When MoCu₅ in Cmmm, orthorhombic is calculated with BEEF-vdW, the electronic density of states near the Fermi level (within about 0.2 eV) is 0.570 states/eV per atom.
We ran MS0 on MgPtGa in I4mm and found that its electronic density of states near the Fermi level (within about 0.2 eV) is 0.260 states/eV per atom and its average Fermi velocity is 8.611 10⁵ m/s.
When TiRhCu2 in I4/mmm (+3% uniaxial strain along [100]) is calculated with r²SCAN, the electronic density of states near the Fermi level (within about 0.2 eV) is 0.420 states/eV per atom, the average Fermi velocity is 3.829 10⁵ m/s, the E_strained − E_unstrained is 4.165 meV/atom and the uniaxial stress (+ tensile, − compressive) is 3.591 GPa.
We ran GGA-PBEsol on Ir4CoAl5 in P4/mmm (+1.2% biaxial strain in the (001) plane) and found that its electronic density of states near the Fermi level (within about 0.2 eV) is 0.236 states/eV per atom, its spin polarization near the Fermi level is 3.04 %, its maximum site-projected spin moment is 0.425 Bohr magnetons, its E_strained − E_unstrained is 4.738 meV/atom and its ⟨σ∥⟩ (tension positive) is 4.854 GPa.
When Ti₄FeZn in P4/mmm, tetragonal is calculated with LDA, the electronic density of states near the Fermi level (within about 0.2 eV) is 0.693 states/eV per atom.
We ran mBEEF on Ti₄WCu₃ in P4/mmm, tetragonal and found that its electronic density of states near the Fermi level (within about 0.2 eV) is 0.784 states/eV per atom, its spin polarization near the Fermi level is 4.29 % and its maximum site-projected spin moment is 0.826 Bohr magnetons.
When Y2Ag4In3 in P-3m1 is calculated with GGA-PBEsol, the electronic density of states near the Fermi level (within about 0.2 eV) is 0.329 states/eV per atom.
We ran rMS-RPBEl on orthorhombic SrCuO₂ (-2.4% uniaxial deformation along [001]) and found that its electronic density of states near the Fermi level (within about 0.2 eV) is 0.170 states/eV per atom.
We ran HSE on Hf₅Ni₄Ge in P4/mmm, tetragonal and found that its electronic density of states near the Fermi level (within about 0.2 eV) is 0.502 states/eV per atom.
We ran GGA-PBEsol on Ta7Co in Pm-3 and found that its electronic density of states near the Fermi level (within about 0.2 eV) is 1.003 states/eV per atom.
We ran r²SCAN on HfCo₂P₂ in P3̄m1, trigonal and found that its electronic density of states near the Fermi level (within about 0.2 eV) is 0.758 states/eV per atom.
We ran GGA-PBEsol on Ti5Mg2 in C2/m (+0.75% uniaxial strain along [010]) and found that its electronic density of states near the Fermi level (within about 0.2 eV) is 1.288 states/eV per atom, its E_strained − E_unstrained is 0.073 meV/atom and its uniaxial stress (+ tensile, − compressive) is 0.441 GPa.
We ran vdW-DF2 on Ti₃TaCN in Amm2, orthorhombic and found that its electronic density of states near the Fermi level (within about 0.2 eV) is 0.451 states/eV per atom.
When FeCoPd₆ in P4/mmm, tetragonal (under 2.5 GPa pressure) is calculated with HSE, the electronic density of states near the Fermi level (within about 0.2 eV) is 0.472 states/eV per atom, the spin polarization near the Fermi level is -57.99 % and the maximum site-projected spin moment is 3.762 Bohr magnetons.
When Ba₅Hg in C2/m, monoclinic is calculated with GGA-PBEsol, the electronic density of states near the Fermi level (within about 0.2 eV) is 1.223 states/eV per atom, the modulus of rigidity (Hill average) is 8.32 GPa, the E_Hill is 20.05 GPa, the Poisson's ratio from the Hill-averaged bulk and shear moduli is 0.205, the longitudinal sound velocity vl (polycrystalline) is 2.128 km s⁻¹ and the transverse acoustic velocity vT in polycrystalline form is 1.296 km s⁻¹.
When Pb3P4 in P-43m is calculated with GGA-PBEsol, the electronic density of states near the Fermi level (within about 0.2 eV) is 0.174 states/eV per atom, the modulus of rigidity (Hill average) is 17.14 GPa, the E_Hill is 40.66 GPa, the elastic stiffness c11 is 39.57 GPa, the elastic stiffness c12 is 12.61 GPa and the elastic stiffness c44 is 20.12 GPa.
We ran LDA on MoAu₄ in I4/m, tetragonal and found that its electronic density of states near the Fermi level (within about 0.2 eV) is 1.174 states/eV per atom.
We ran r²SCAN on Co2Ga3 in P-3m1 (+2% uniaxial strain along [0001], other dimensions held) and found that its electronic density of states near the Fermi level (within about 0.2 eV) is 0.821 states/eV per atom, its E_strained − E_unstrained is 4.859 meV/atom and its uniaxial stress (+ tensile, − compressive) is 6.029 GPa.
When Ba₃Ge₂Si₂ in Immm, orthorhombic (+0.75% biaxial strain parallel to (001)) is calculated with r²SCAN, the electronic density of states near the Fermi level (within about 0.2 eV) is 0.505 states/eV per atom, the E_strained − E_unstrained is 0.730 meV/atom and the ⟨σ∥⟩ (tension positive) is 0.684 GPa.
We ran GGA-PBEsol on Y₃ScGeBiTe₂ in Pm, monoclinic and found that its electronic density of states near the Fermi level (within about 0.2 eV) is 0.301 states/eV per atom.
We ran r²SCAN on CoNi₅Ti in I4mm, tetragonal and found that its electronic density of states near the Fermi level (within about 0.2 eV) is 1.108 states/eV per atom, its spin polarization near the Fermi level is -54.55 % and its maximum site-projected spin moment is 2.017 Bohr magnetons.
We ran r²SCAN on Ni₅GaAs in P4/mmm, tetragonal (cell parameters taken from Ni₅MgAs) and found that its electronic density of states near the Fermi level (within about 0.2 eV) is 0.253 states/eV per atom.
When Pd₅Mn₂Sb in I4/mmm, tetragonal is calculated with r2SCAN+rVV10, the electronic density of states near the Fermi level (within about 0.2 eV) is 0.363 states/eV per atom and the maximum site-projected spin moment is 4.176 Bohr magnetons.
When Co₂RuPd in P2₁/m, monoclinic is calculated with EV93, the electronic density of states near the Fermi level (within about 0.2 eV) is 1.140 states/eV per atom, the spin polarization near the Fermi level is -27.13 % and the maximum site-projected spin moment is 1.837 Bohr magnetons.
We ran GGA-PBEsol on La₂PdCuGe₂ in P6̄m2, hexagonal (cell parameters taken from La₂NiCuGe₂) (remark: doubtful: the average over energy may be far from the value at the Fermi level itself, and can even change the other way) and found that its electronic density of states near the Fermi level (within about 0.2 eV) is 0.448 states/eV per atom.
We ran HSE on TaPt₇ in Fm3̄m, cubic (cell parameters taken from TaIr₇) and found that its electronic density of states near the Fermi level (within about 0.2 eV) is 0.681 states/eV per atom.
When Au₇Ag in Fm3̄m, cubic is calculated with HSE, the electronic density of states near the Fermi level (within about 0.2 eV) is 0.267 states/eV per atom.
When TiIr2 in Fd-3m is calculated with LDA, the electronic density of states near the Fermi level (within about 0.2 eV) is 1.260 states/eV per atom.
We ran HISS on FeCo₄Ni in P6/mmm, hexagonal (cell parameters taken from FeCo₄Pt) and found that its electronic density of states near the Fermi level (within about 0.2 eV) is 0.309 states/eV per atom, its spin polarization near the Fermi level is -42.11 % and its maximum site-projected spin moment is 3.215 Bohr magnetons.
When TaC in F4̄3m, cubic is calculated with LDA, the electronic density of states near the Fermi level (within about 0.2 eV) is 0.359 states/eV per atom and the average Fermi velocity is 7.005 10⁵ m/s.
When Ta₅Ga₂C₃ in R3̄m, rhombohedral is calculated with GGA-PBEsol, the electronic density of states near the Fermi level (within about 0.2 eV) is 0.234 states/eV per atom.
We ran r2SCAN+SOC on A15 V₃Sn ((111) plane strained biaxially by -1.5%, remaining dimensions unchanged) (remark: doubtful: the average over energy may be far from the value at the Fermi level itself, and can even change the other way) and found that its electronic density of states near the Fermi level (within about 0.2 eV) is 1.405 states/eV per atom.